Simulation summary

Calculations on the (100) surface of Cs$_{2}$NbSeCl$_{5}$ (I4mm) (10.9 Å film) with PBEsol yield an ionization potential of 6.2 eV.
Calculations on the (100) surface of BaZnO2 (Pna21) (15.8 Å film) with LDA yield a theoretical band gap of 1.9 eV.
With PET-OMAD-S (machine-learned potential), we obtain for AgAl$_{8}$ (I4/mmm) an elastic constant C44 of 38.75 GPa, a Poisson's ratio (Hill average) of 0.311, a longitudinal speed of sound in a polycrystal of 5.970 km/s, a transverse speed of sound in a polycrystal of 3.129 km/s and an elastic Debye temperature of 411.1 K.
With rMS-RPBEl, we obtain for PuAs (Fm-3m) a magnetic moment of 2.5 μB/atom. When PuAs (Fm-3m) is measured, the saturation moment per atom is 0.175 μB (NaCl type, extrapolated to 0 K).
Calculations on Ba$_{2}$Nb$_{5}$O$_{9}$ (P4/mmm) with mBEEF yield a density of states within about 0.4 eV of the Fermi level of 0.173 states/eV per atom.
Calculations on Ag$_{2}$CuVTe$_{4}$ (P-42m) with DSH yield a theoretical band gap of 1.3 eV.
Calculations on LuBiO$_{4}$ (I4$_{1}$/a) with HSE06 yield a theoretical band gap of 2.5 eV.
With r²SCAN, we obtain for the (10-10) surface of Ru$_{2}$Ir (P-3m1) (4.7 Å film) a work function of 5.2 eV.